MoTi5N6 [#189] (on the lattice of W5MoN6) was studied in optB88-vdW, where its near-Fermi-level density of states (DOS, window half-width ≈ 0.4 eV) equals 0.527 states/eV per atom, its spin polarisation in the vicinity of the Fermi level equals -3.01 % and its largest local spin magnetic moment μ_spin equals 0.638 μB.